Compound & Space group & Case & Method & Remark & top zone-centre optical mode [cm⁻¹] \\
\hline
CoPd$_3$Ni intermetallic & Cm, no. 8 & - & MACE-MPA-0 (machine-learned potential) & without LO-TO splitting & 205 \\
vanadium chromium aluminum boride VCr$_2$AlB$_4$ & Pmmm, no. 47 & - & HSE & without LO-TO splitting & 916 \\
ScPt$_6$Cd intermetallic & P4/mmm, no. 123 & - & GGA-PBEsol & without LO-TO splitting & 256 \\
C$_6$H$_4$ClNO$_2$ & P1, no. 1 & at 6 gigapascals & rVV10 & without LO-TO splitting & 3189 \\
Zn$_6$SSe$_2$Te$_3$ & Pmm2, no. 25 & - & GGA-PBEsol & without LO-TO splitting & 290 \\
In3Ga4AlAs8 & Pm & - & PET-OMAD-S (machine-learned potential) & without LO-TO splitting & 354 \\
LaKSeTe & R3m, no. 160 & - & GGA-PBEsol & without LO-TO splitting & 158 \\
cobalt titanium vanadium oxide CoTiVO$_4$ & Cm, no. 8 & - & MACE-MPA-0 (machine-learned potential) & without LO-TO splitting & 598 \\
ordered In$_{0.5}$Al$_{0.5}$Te & Cm, no. 8 & - & PET-OMAD-S (machine-learned potential) & without LO-TO splitting & 340 \\
Sr2Se3 & P-1 & - & DFT-LDA & without LO-TO splitting & 174 \\
ordered CaS$_{0.8}$Se$_{0.2}$ & C2/m, no. 12 & - & GGA-PBEsol & without LO-TO splitting & 275 \\
Ti2Rh4Ni2B & I4/mmm & - & GGA-PBEsol & without LO-TO splitting & 681 \\